r²SCAN+rVV10//rev-vdW-DF2 predicts that the reaction Ti(C6H6)2(g) + SiH3CH3(g) → TiSi(s) + 19/9 C6H6(g) + 2 H2(g) + 1/3 CH4(g) (remark: this method missed its lab check, putting depositions too far uphill) has an electronic energy of reaction of -1.06 eV, a reaction free energy at 200 °C with each gas at 1 bar of -2.47 eV, a reaction free energy at 300 °C with each gas at 1 bar of -2.74 eV and a reaction free energy at 400 °C with each gas at 1 bar of -3.01 eV. RPBE on rescaled r²SCAN geometries predicts that Br bound to the Si vacancy in pentatitanium trisilicide in P63/mcm (Br next to 9 Ti and 2 Si, including the vacancy's formation, Br taken from Br2 gas, removed Si referred to the pure element) (remark: not checked against measurements) has a heat of solution without zero-point correction of 2.33 eV and a zero-point-corrected dissolution energy (zero-point term from r²SCAN) of 2.35 eV. r²SCAN+rVV10 gives amorphous HfO2 with 6.7 F per nm², with adsorbed NO (coverage 0.84 per nm², intact) (remark: one small patch, and a learned potential made the glass; the surface is metastable, as it has a lower form) a shortest bond length between an N atom of the adsorbate and an Hf atom of the surface of 2.52 angstrom and a largest change in N-O bond length on adsorption of -0.010 angstrom. harmonic transition-state theory on optB88-vdW//rev-vdW-DF2 predicts that the surface reaction RuOF4_ads → RuOF3_ads + F_ads on Ru(0001) with 5.9 × 10¹⁴ cm⁻² of preadsorbed CH3 (1.02 nm² cell) (remark: the same calculation in rev-vdW-DF2 missed its lab check on clean surfaces' barriers; the saddle has no imaginary mode on a rigid slab; may be too fast, as any rise to the separated fragments isn't counted) has a log10(k_f/s⁻¹) at 200 °C of 9.3, a log10(k_f/s⁻¹) at 300 °C of 10.0 and a log10(k_f/s⁻¹) at 400 °C of 10.5. r²SCAN+rVV10 gives a surface O atom (bonded to H and 2 Al, and to In of the adsorbate; 0.1 Å above the adsorbate-free surface's top heavy atom) beside the adsorbed product of the step O-H* + O-InMe2* → (O)2InMe* + CH4 (earlier: InMe3 binds at O-H and loses Me as CH4) on hydroxylated α-Al2O3(0001), with 15.3 bridging OH per nm² (coverage 0.73 per nm²) (remark: the product may have lower forms) an O–H bond length of 0.97 angstrom, a minimum bond distance r_min(O–Al) of 1.85 angstrom, a longest O–Al bond length of 2.04 angstrom and a distance from surface O to the bonded In atom of the adsorbate of 2.15 angstrom. PBEsol ΔSCF on r²SCAN+rVV10 geometries predicts that an N atom (in C9H17N2Zr; bonded to 2 C and Zr) of the adsorbed product of the step O-H* + ZrCp(NMe2)3 → O-Zr(C5H5)(NMe2)2* + HNMe2 on hydroxylated β-Ga2O3(010) surface with 5.8 terminal and 5.8 bridging OH groups per nm² (coverage 0.73 per nm²) (remark: its lab check passed, but had no case like this; the product may have lower forms) has a binding energy E_b of the nitrogen 1s level with respect to the vacuum level of the surface without adsorbates (calibrated to one measured line) of 402.63 eV. rev-vdW-DF2 gives CH3CH2OH on CO-precovered Ir(111) (7.8 CO/nm²) (1.03 nm² cell) (remark: the layer rearranges into a higher form than its reference, and a lower one may exist) a closest O(ads)–Ir(surf) contact of 2.27 angstrom, a d_max(C-H) within the adsorbate of 1.11 angstrom, a C–C bond length in the adsorbate of 1.51 angstrom, an internal C-O bond length of the adsorbate of 1.46 angstrom and an internal O-H bond length of the adsorbate of 0.98 angstrom. r2SCAN meta-GGA predicts that cleavage fracture on (10-11) planes in aluminium nitride in P63mc (wurtzite structure, cut between atomic planes 0.39 Å apart, with Al outermost on both sides) (remark: not checked against measurements) has a critical cleavage stress σ_c for rigid separation of 56.4 GPa and a separation δ at maximum traction of 0.6 angstrom. r²SCAN+rVV10 predicts that the reaction PH3(g) → PH2* + H* (dissociative adsorption; PH2 goes to the In atom and H to the Sb atom) at two bonded surface atoms (bare In and bare Sb) on clean InSb(110) (1.80 nm² cell) has a Bader charge on the reacting Sb atom in the transition state of -0.37 e, a Bader charge on the reacting In atom in the transition state of 0.58 e, a Bader charge on the reacting P atom in the transition state of 0.78 e and a Bader charge on the reacting H atom in the transition state of -0.08 e. rev-vdW-DF2 predicts that the reaction Rh(C2H4)(Cp)* → Rh(C2H4)* + (Cp)* on Rh(100) (remark: the barrier may be far too high, as the path may not begin at the reactant's lowest pose) has a Rh-C bond length in the transition state (breaking bond) of 3.06 angstrom, a ν_imag of the transition state (magnitude, slab frozen) of 91 1/cm, a net Bader charge of the adsorbate at the transition state of -0.22 e and a ΔZPE‡ (forward) of 0.04 eV. HSE06 hybrid DFT predicts that the point defect Mo(Zn) in zinc(II) oxide (charge +3, spin 1/2, about Cs symmetry, nucleus: Zn with 4 O at 1.95 to 2.09 Å, 3.46 Å from the atom with the most spin, mean of 2 alike) (remark: the isotropic part lacks core polarization) has a principal component of A(⁶⁷Zn) with the smallest absolute value of 7.35 MHz, an intermediate-magnitude principal value of the ⁶⁷Zn hyperfine tensor of 7.45 MHz and a principal component of A(⁶⁷Zn) with the largest absolute value of 9.21 MHz. rev-vdW-DF2 gives CH2CHCH2(ads) → CH2CHCH(ads) + H(ads) on Ni-terminated δ-Ni2Si(100) (axes b < a < c), Si-precovered at 11.5 nm⁻² (1.05 nm² cell) (remark: the barrier may be too high, as the path starts above the reactants' lowest state; the surface itself rearranges) a C-H bond length in the transition state (breaking bond) of 1.32 angstrom, a ν_imag of the transition state (magnitude, slab frozen) of 685 1/cm, a net Bader charge of the adsorbate at the transition state of -1.11 e and a ΔZPE‡ (forward) of -0.19 eV.